Simulation summary

Calculations on Ga3PAsSb in Cm, monoclinic with GGA-PBEsol yield a calculated density of 5.138 g/cm3, a ⟨dNN⟩ of 2.421 angstrom, an a-axis length of 13.43 angstrom, a unit cell dimension b of 4.056 angstrom, a c-axis lattice parameter of 5.726 angstrom and a lattice angle β of the conventional cell of 115.2 degrees.
In the lab, Cr2MnO4 (spinel, Fd-3m) shows a density of 4.97 g/cm³. With GGA-PBEsol, we obtain for Cr2MnO4 in F-43m, cubic a calculated density of 5.068 g/cm3, a ⟨dNN⟩ of 1.988 angstrom, an a-axis length of 8.360 angstrom and a mean distance between the chromium site and the 6 closest atoms of 1.986 angstrom.
Calculations on GeSnSe2 in Pma2 with rev-vdW-DF2 yield a calculated density of 5.587 g/cm3, a ⟨dNN⟩ of 2.689 angstrom, an a-axis length of 5.876 angstrom, a unit cell dimension b of 5.952 angstrom, a c-axis lattice parameter of 5.936 angstrom and a first-shell ⟨d⟩ at the Se site of 2.806 angstrom.
With rev-vdW-DF2, we obtain for Sn3CuO4 in P4mm, tetragonal a calculated density of 5.999 g/cm3, a ⟨dNN⟩ of 2.136 angstrom, an a-axis length of 3.844 angstrom, a c-axis lattice parameter of 9.059 angstrom and a mean distance between the copper site and the 4 closest atoms of 1.955 angstrom.